Simulation summary

TiZrTaSe6 [P3m1], (0001) in-plane biaxial strain of -3% by r²SCAN+rVV10 => out-of-plane strain ε⊥ for the (0001) orientation 1.570 %
Hg3S2Se [P63mc], +3% biaxial strain in the (0001) plane by DFT-r2SCAN => out-of-plane strain ε⊥ for the (0001) orientation -2.624 %